First-principles data

Ra2PoF8 (Imm2, No. 44) by DFT (r2SCAN) => atomic volume 16 A^3/atom
CuGa3As2Te2 (P-4m2, No. 115) by r2SCAN+rVV10 => atomic volume 25 A^3/atom
Co3RhIr12 (P4/mmm, No. 123) by DFT (r2SCAN) => atomic volume 14 A^3/atom
Tl4SrZn3F12 (Im-3m, No. 229) by DFT (r2SCAN) => atomic volume 15 A^3/atom
U3Ni3Sb4 (I-43d, No. 220) by DFT (r2SCAN) => atomic volume 21 A^3/atom
Hf4Ni3Ir (Pmm2, No. 25) by DFT (r2SCAN) => atomic volume 17 A^3/atom
K2HgGeCl6 (R3, No. 146) by r2SCAN+rVV10 => atomic volume 27 A^3/atom
SrCuPdF6 (C2, No. 5) by r2SCAN+U => atomic volume 15 A^3/atom
Cu3Si (C2/m) by DFT (r2SCAN) => atomic volume 12 A^3/atom
BaCaPt2As2 (P-3m1, No. 164) by DFT (r2SCAN) => atomic volume 24 A^3/atom
Y2ScIn9 (P4/mmm, No. 123) by DFT (r2SCAN) => atomic volume 24 A^3/atom
ScReGe2 (Pbam, No. 55) by DFT (r2SCAN) => atomic volume 17 A^3/atom